First-principles data

Q: What does rev-vdW-DF2 give for the band of the O-H stretch of hydrogen-bonded OH bonded to Si (the highest in wavenumber of 3 such; one mode per cell) at the reacting site after the step O-H* + SiMe3(NC4H8) → O-SiMe2(NC4H8)* + CH4 on amorphous SiO2 surface carrying 4.1 × 10¹⁴ OH/cm² (1.5 nm² cell) (remark: such values missed their lab check in r2SCAN+rVV10; one small patch, and a learned potential made the glass; the product may have lower forms)?
A: The harmonic wavenumber is 3249 cm-1.

Task: estimate the rev-vdW-DF2 result for the band of the C-H stretch of CH3 bonded to C (the higher in wavenumber of 2 such; one mode per cell) at the reacting site before the step Et* + H* → C2H6 (earlier: C2H6 dissociates at a bond to H) on clean Mo(110) surface (1.1 nm² cell) (remark: such values missed their lab check in r2SCAN+rVV10).
Answer: harmonic wavenumber 2959 cm-1

Q: What does RPBE at r²SCAN's lattice give for S on Si's site next to interstitial N in diamond cubic Si (Fd-3m) (charge 0, Cs symmetry, local vibrational mode: the 3rd highest of 3) (remark: may depend on the cell's size and k-points)?
A: The harmonic wavenumber is 588 cm-1.

Task: estimate the rev-vdW-DF2 result for the band of the N-H stretch of hydrogen-bonded NH2 bonded to Hf and Si (the lower in wavenumber of 2 such; one mode per cell) at the reacting site before the step N-H* + N-Hf(NH2)3* → (N)2Hf(NH2)2* + NH3 (earlier: HfCl4 binds at N-H and loses Cl as HCl, then NH3 replaces the grafted group's Cl with NH2, releasing HCl (three times)) on β-Si3N4(0001) with NH2 and NH coverages of 6.0 and 6.0 nm⁻² (1.5 nm² cell) (remark: such values missed their lab check in r2SCAN+rVV10).
Answer: harmonic wavenumber 3143 cm-1

Q: What does PBEsol at r²SCAN's lattice give for a substitutional Lu impurity at the Hf site next to a substitutional S impurity at the O site in monoclinic HfO2 (charge +3, at a 3-fold site of O, C1 symmetry, local vibrational mode: the highest of 2, mainly a stretch of O-S) (remark: its lab check passed, but had no case like this)?
A: The harmonic wavenumber is 870 cm-1.